DFT results

Formula, Space group, System, Method, Remark, Magnetic moment [μB/atom]
CaCoF4(001) slab, "I4_1/a, no. 88", 8.2 Å thick layer, HSEsol, -, 0.5
CoNi5, P4/mmm, "(110) surface, 6.9 Å film", HSE12, "doubtful: the run may have ended in a false, metastable or unconverged electronic or spin state", 1.1
FeSn4(101) slab, "P4/mcc, no. 124", 4.2 Å thick layer, PBEsol, -, 0.3
Fe3Pt4Ni2, C2/m, -, PBEsol, -, 1.2
WIr2Co, Ama2, -, HSE06, -, 0.4
NiVO4, "C2/c, no. 15", -, BLYP, -, 0.2
MgSc2MnO6, R-3, "(11-20) surface, 5.3 Å film", HSEsol, -, 0.3
NdRh2P2, "P4/nmm, no. 129", -, PBEsol+SOC, -, 0.6
La2ScTiO6(010) slab, "P2_1/c, no. 14", 8.5 Å thick layer, PBEsol, -, 0.1
EuCrO3, -, "slab cut parallel to the (001) plane, approx. thickness 8 Å, Se instead of the outermost O", r2SCAN, -, 1.8
Pd2Mn3Ni2, "Fmm2, no. 42", -, PBEsol, doubtful, 0.7
UHg2, "P6/mmm, no. 191", -, OFR2, -, 1.1
ScFe4P2(001) slab, "P4_2/mnm, no. 136", 7.0 Å thick layer, PBEsol, -, 0.9
SrLaCoH6, F-43m, -, r2SCAN, -, 0.2
Fe5Ga, "C2/m, no. 12", -, r2SCAN+SOC, -, 2.1
Co2Pt, -, "slab cut parallel to the (001) plane, approx. thickness 11 Å, Ni instead of the outermost Co", HSE06, -, 1.3
ErOs2Si2, "I4/mmm, no. 139", -, HSE06, -, 0.6
Ti2NbVO8, "Imm2, no. 44", -, MS-B86bl, -, 0.2
Ru5Ni3(11-20) slab, "P3m1, no. 156", 4.0 Å thick layer, HSE06, -, 0.8
Zr5Fe4Rh, P4/mmm, "(110) surface, 4.5 Å film", r2SCAN, -, 0.4
ErGa, Cmcm, -, r2SCAN, -, 1.6
Co2AgCu(11-20) slab, "R3m, no. 160", 7.8 Å thick layer, PBEsol, -, 0.8
V3Mn2Al2, R-3m, "(10-11) surface, 10.6 Å film", r2SCAN, doubtful, 0.5
CoTeMoO6, "P2_12_12, no. 18", "two-dimensional structure, 1 layer thick", HSE06, not the ground state, 0.3
MnPt2Ni9, -, "slab cut parallel to the (0001) plane, thickness ≈ 12 Å, indexed as {111} in the underlying cubic cell", HISS, -, 1.1
Mn3Ga2Al(100) slab, "Cmmm, no. 65", 5.7 Å thick layer, PBEsol, -, 1.3
inverse Heusler Mn2CoGe(110) slab, "F-43m, no. 216", 8.0 Å thick layer, r2SCAN, "doubtful: the run may have ended in a false, metastable or unconverged electronic or spin state", 2.0
Fe3Al(10-10) slab, "P6_3/mmc, no. 194", 8.8 Å thick layer, MGGAC, -, 2.0
CsYMnBr6, P312, "(11-20) surface, 10.5 Å film", EV93, -, 0.6
NdSbTe, P4/nmm, "(001) surface, 9.2 Å film", r2SCAN, -, 1.0
Fe4PdPtB4, "P4/m, no. 83", -, LDA, -, 0.8
VTaO4(001) slab, "P2_1/c, no. 14", 10.0 Å thick layer, r2SCAN, -, 0.3